formula, symmetry, case, functional, remark, result
α-Al2O3, R-3c, "C on Al's site next to C on O's site, charge 0, spin 1/2, about C1 symmetry, nucleus: Al with 5 O at 1.83 to 1.98 Å and 1 C at 2.23 Å, 2.23 Å from the atom with the most spin", PBEsol on HSE06 geometries, the isotropic part lacks core polarization, isotropic ²⁷Al hyperfine coupling a 21.1 MHz; axial ²⁷Al hyperfine coupling b (A∥ = a + 2b) 4.37 MHz
4H-silicon carbide, -, "defect pair of chlorine at the carbon position and the fluorine interstitial, at a hexagonal (h) C lattice site, total spin moment 0 μB in the 0 charge state and 1 μB in the -1 charge state, a metastable rather than ground state in the 0 charge state", HSE06, "a lower electronic state was found; such barriers missed their lab check, and real ones can be far lower", classical capture barrier from the configuration-coordinate curves (electron capture at charge 0) 0.05 eV; Marcus capture barrier (electron capture at charge 0) 0.04 eV
amorphous In-Ga-O with In:Ga = 1:5, -, "Ga atom (neighbours O at 1.82, 1.83, 1.83 and 1.84 Å; nearest metal Ga at 2.83 Å; 2.02 Å from the defect) at an O vacancy (charge +2; the missing O was bonded to 3 Ga; nearest metals Ga at 2.0 Å, Ga at 2.0 Å, Ga at 2.3 Å, Ga at 2.8 Å and Ga at 3.0 Å)", HSE06 on r²SCAN geometries, such values missed their lab check; a learned potential made the glass, quadrupole coupling C_Q of ⁷¹Ga 24.3 MHz; field-gradient asymmetry η 0.65
a Ge dangling bond (backed by three Ge) near the interface of GeO2 on Ge(001), -, "1.5 Å into the Ge from interface 2, total charge 0, reaction: Ge• + HF → Ge-F + H", LC-ωPBE, "one path at one site in one model; the released atom ends up bonded, not free; not checked against measurements", forward barrier 1.93 eV; reverse barrier 0.88 eV; reaction energy (final less initial state) 1.05 eV
HfF₄(100) + 1 HfF₄ unit, -, "reaction HfH* + F* + SiH4(g) → HfH2* + SiH3F(g) at the added Hf atom (originally bonded to 6 F), 1.52 nm² surface cell", RPBE//r²SCAN+rVV10, not checked against measurements, reaction energy of the ligand's uptake 0.87 eV
the reaction Rh(acac)(cod)* → Rh(cyclo[CCH2CH2CHCHCH2CH2CH])(acac)* + H* on Rh(211) precovered with 11.2 B per nm², -, "1.78 nm² cell, acac: acetylacetonate, cod: 1,5-cyclooctadiene", RPBE//rev-vdW-DF2, "the surface itself rearranges; the reactant is unbound in this method, so this means little", activation barrier from the adsorbed reactant 1.04 eV
"the aqueous cleavage of the Ga-O bond of Ga(OH)2(H2O)-OSn(OH)3 (a cluster model of an oxide of In, Ga, Zn or Sn, such as IGZO or ITO) by oxalic acid", -, "3 further explicit waters, etchant at 1 mol/L, a path on which the metal first binds the new group", r²SCAN-D4/SMD//B3LYP-D4, "this method missed its lab check; includes the metal's uptake of water; the metal may hold too few waters; forms with a further bridge, which can be much lower, were left out", Gibbs energy of the product complex relative to the separated reactants (25 °C) -134.3 kJ/mol
monocation [VO(H₂PO₄)(H₃PO₄)(OH)(H₂O)₂]⁺ in water solution, -, "distorted octahedral, singlet, ligand bound by 2 phosphoryl O, protonated at phosphoryl O ×5; ligand, in any protonation state: phosphate", ωB97M-V/SMD//B3LYP-D4 with no outer waters, -, intrinsic atomic orbital charge on the most positive H 0.457 e